First-principles data

With r2SCAN meta-GGA, we obtain for an O atom (bonded to 4 Zn; 3.63 Å from the defect) at interstitial H (charge -1; as H on metal; nearest metals Zn at 1.6 Å, Zn at 1.7 Å, Zn at 2.4 Å, Zn at 2.6 Å and Zn at 3.1 Å) in amorphous In-Zn mixed oxide with a molar In-to-Zn ratio of 1:5 (remark: not checked against measurements; a learned potential made the glass; usually not the lowest form at this charge; without the cell's charged background, about 0.2 eV higher per unit of positive charge; with the core hole its sign may differ) an O 1s XPS binding energy shift (initial-state approximation) referenced to the mean of all O sites in the defect-free film of -0.17 eV and an O 1s binding energy shift in the initial-state approximation, relative to the same atom without the defect of 0.03 eV.
Calculations on an O atom (bonded to 2 In, 1 Ga and 1 Zn; 3.34 Å from the defect) at an O vacancy (charge +2; the missing O was bonded to 1 In, 2 Ga and 1 Zn; nearest metals Ga at 2.1 Å, In at 2.2 Å, Ga at 2.3 Å, Zn at 2.4 Å and Ga at 3.6 Å) in a-InGaZnO4 (cooling rate 270 K/ps) with r2SCAN meta-GGA (remark: not checked against measurements; a learned potential made the glass; without the cell's charged background, about 0.2 eV higher per unit of positive charge; with the core hole its sign may differ) yield an O 1s XPS binding energy shift (initial-state approximation) referenced to the mean of all O sites in the defect-free film of 1.01 eV and an O 1s binding energy shift in the initial-state approximation, relative to the same atom without the defect of 0.29 eV.
Calculations on an O atom (bonded to 4 In; to 3 In without the defect; 3.38 Å from the defect) at an O vacancy holding one H (charge -1; as H on metal; the missing O was bonded to 3 In; nearest metals In at 1.8 Å, In at 1.9 Å, In at 2.2 Å, In at 3.5 Å and In at 3.5 Å) in amorphous In2O3 with r2SCAN meta-GGA (remark: not checked against measurements; a learned potential made the glass; it may ionize in a larger cell; metals trap two of the electrons, and in HSE06 such forms are almost never as stable as charge +1; without the cell's charged background, about 0.2 eV higher per unit of positive charge; with the core hole its sign may differ) yield an O 1s XPS binding energy shift (initial-state approximation) referenced to the mean of all O sites in the defect-free film of -0.27 eV and an O 1s binding energy shift in the initial-state approximation, relative to the same atom without the defect of -0.02 eV.
Calculations on an O atom (bonded to 1 Ga and 2 Zn; 3.85 Å from the defect) at an O vacancy holding one H (charge -1; as H on metal; the missing O was bonded to 4 Zn; nearest metals Zn at 1.7 Å, Zn at 2.1 Å, Zn at 2.2 Å, Zn at 2.7 Å and Ga at 3.1 Å) in amorphous Ga-Zn mixed oxide with a molar Ga-to-Zn ratio of 1:5 with r2SCAN meta-GGA (remark: not checked against measurements; a learned potential made the glass; it may ionize in a larger cell; metals trap two of the electrons, and in HSE06 such forms are almost never as stable as charge +1; without the cell's charged background, about 0.2 eV higher per unit of positive charge; with the core hole its sign may differ) yield an O 1s XPS binding energy shift (initial-state approximation) referenced to the mean of all O sites in the defect-free film of -0.22 eV and an O 1s binding energy shift in the initial-state approximation, relative to the same atom without the defect of -0.19 eV.
With r2SCAN meta-GGA, we obtain for an O atom (neighbours Ga at 1.81 Å (which has 4 O), Zn at 1.93 Å (4 O), In at 2.08 Å (5 O); 2.86 Å from the defect) at an O vacancy holding one H (charge +1; as H on metal; the missing O was bonded to 2 In, 1 Ga and 1 Zn; nearest metals Ga at 2.0 Å, In at 2.3 Å, In at 2.5 Å, Zn at 2.5 Å and In at 3.4 Å) in non-crystalline In–Ga–Zn oxide with [In]:[Ga]:[Zn] = 5:1:3 (remark: not checked against measurements; a learned potential made the glass; without the cell's charged background, about 0.2 eV higher per unit of positive charge; with the core hole its sign may differ) an O 1s XPS binding energy shift (initial-state approximation) referenced to the mean of all O sites in the defect-free film of 0.22 eV and an O 1s binding energy shift in the initial-state approximation, relative to the same atom without the defect of -0.41 eV.
Calculations on an O atom (bonded to 1 In, 1 Ga and 1 Zn; 3.87 Å from the defect) at an O vacancy holding one H (charge -1; as H on metal; the missing O was bonded to 3 Ga; nearest metals Ga at 1.4 Å, Zn at 2.0 Å, Ga at 2.3 Å, Zn at 3.0 Å and Ga at 3.2 Å) in non-crystalline In–Ga–Zn oxide with [In]:[Ga]:[Zn] = 1:2:1 with r2SCAN meta-GGA (remark: not checked against measurements; a learned potential made the glass; metals trap two of the electrons, and in HSE06 such forms are almost never as stable as charge +1; without the cell's charged background, about 0.2 eV higher per unit of positive charge; with the core hole its sign may differ) yield an O 1s XPS binding energy shift (initial-state approximation) referenced to the mean of all O sites in the defect-free film of -0.71 eV and an O 1s binding energy shift in the initial-state approximation, relative to the same atom without the defect of -0.01 eV.
With r2SCAN meta-GGA, we obtain for an O atom (bonded to 3 In and 1 Ga; 3.41 Å from the defect) at an O vacancy (charge 0; the missing O was bonded to 4 In; nearest metals In at 2.0 Å, In at 2.0 Å, In at 2.5 Å, In at 3.0 Å and Zn at 3.4 Å) in amorphous In-Ga-Zn oxide (In:Ga:Zn = 10:1:1) (remark: not checked against measurements; a learned potential made the glass; it may ionize in a larger cell; with the core hole its sign may differ) an O 1s XPS binding energy shift (initial-state approximation) referenced to the mean of all O sites in the defect-free film of -0.23 eV and an O 1s binding energy shift in the initial-state approximation, relative to the same atom without the defect of -0.01 eV.
Calculations on an O atom (bonded to 2 In, 1 Ga and 1 Zn; 3.21 Å from the defect) at an O vacancy holding two H (charge +2; as one H on metal and a hydroxyl; the missing O was bonded to 1 In and 2 Ga; nearest metals Ga at 2.0 Å, In at 2.0 Å, Ga at 2.5 Å, Zn at 3.5 Å and Ga at 3.5 Å) in non-crystalline In–Ga–Zn oxide with [In]:[Ga]:[Zn] = 2:3:1 with r2SCAN meta-GGA (remark: not checked against measurements; a learned potential made the glass; without the cell's charged background, about 0.2 eV higher per unit of positive charge; with the core hole its sign may differ) yield an O 1s XPS binding energy shift (initial-state approximation) referenced to the mean of all O sites in the defect-free film of 0.53 eV and an O 1s binding energy shift in the initial-state approximation, relative to the same atom without the defect of -0.02 eV.